Computed values

* Ca2NF (Fd-3m), (001) surface, 4.9 Å film: N12 ionization energy 2.52 eV
* orthorhombic Sn3O4 (No. 55), (100)-oriented surface, slab thickness = 7.3 Å: DFT (r2SCAN) ionization energy 5.52 eV